Q: What does HSE06 give for interstitial F in monoclinic HfO2 (P21/c) (net spin 1 μB at charge 0 and 0 μB at charge -1, in a metastable form at charge -1) (remark: the host also self-traps holes; such barriers missed their lab check, and real ones can be far lower)?
A: The Marcus capture barrier (hole capture at charge -1) is 0.00 eV.

Task: estimate the HISS result for Sn_{Si}–V_{O} in α-quartz SiO2 (P3221) (net spin 0 μB at charge +2 and 1 μB at charge +1) (remark: it has rearranged away from the named sites; one charge is never the lowest (negative U); an unsure charge correction; other motions may carry the capture; the carrier changes its orbital on the way; one vibration describes it poorly; such barriers missed their lab check, and real ones can be far lower).
Answer: Marcus capture barrier (electron capture at charge +2) 1.15 eV

Task: estimate the r2SCAN result for B on Si's site next to a vacancy of Si in diamond cubic Si (Fd-3m) (net spin 1 μB at charge 0 and 2 μB at charge -1) (remark: the spin is unsure; the carrier changes its orbital on the way; such barriers missed their lab check, and real ones can be far lower).
Answer: Marcus capture barrier (electron capture at charge 0) 0.02 eV and Marcus capture barrier (hole capture at charge -1) 0.19 eV

Task: estimate the r2SCAN result for a Cl_{C} center in 4H-SiC (P63mc) (on the hexagonal site of C, net spin 0 μB at charge +3 and 1 μB at charge +2, in a metastable form at charge +3) (remark: other motions may carry the capture; the carrier moves to other atoms on the way, and a lower barrier may exist; such barriers missed their lab check, and real ones can be far lower).
Answer: Marcus capture barrier (electron capture at charge +3) 0.35 eV

Q: What does HISS give for an As_{Si} center in beta-Si3N4 (net spin 0 μB at charge -1 and 1 μB at charge -2) (remark: it has rearranged away from the named sites; one charge is never the lowest (negative U); the carrier changes its orbital on the way; such barriers missed their lab check, and real ones can be far lower)?
A: The Marcus capture barrier (electron capture at charge -1) is 0.08 eV and the Marcus capture barrier (hole capture at charge -2) is 2.07 eV.

Task: estimate the DD-r2SCAN result for In_{Ga}–V_{N} in GaN (net spin 0 μB at charge +3 and 1 μB at charge +2) (remark: such barriers missed their lab check, and real ones can be far lower).
Answer: Marcus capture barrier (electron capture at charge +3) 2.01 eV, classical capture barrier from the configuration-coordinate curves (hole capture at charge +2) 0.10 eV and Marcus capture barrier (hole capture at charge +2) 0.10 eV

Q: What does DD-r2SCAN give for a Se_{O} center in α-Al2O3 (net spin 0 μB at charge +4 and 1 μB at charge +3) (remark: it has rearranged away from the named sites; one charge is never the lowest (negative U); an unsure charge correction; such barriers missed their lab check, and real ones can be far lower)?
A: The Marcus capture barrier (electron capture at charge +4) is 1.50 eV, the classical capture barrier from the configuration-coordinate curves (hole capture at charge +3) is 0.50 eV and the Marcus capture barrier (hole capture at charge +3) is 0.47 eV.

Task: estimate the HISS result for a Mn_{Hf} center in HfZrO4 (Pc) (net spin 4 μB at charge -1 and 5 μB at charge -2) (remark: the host also self-traps holes; such barriers missed their lab check, and real ones can be far lower).
Answer: Marcus capture barrier (hole capture at charge -2) 0.32 eV